DFT results

In3RuLa3Ge2 (space group P-62m, No. 189); r²SCAN; incompressibility 74 GPa
CsNpVCl6 (space group P312); r2SCAN+U+rVV10; energy above the convex hull 100 meV/atom; ρ_calc 3.43 g/cc; E_form (SOC) -2.061 eV atom⁻¹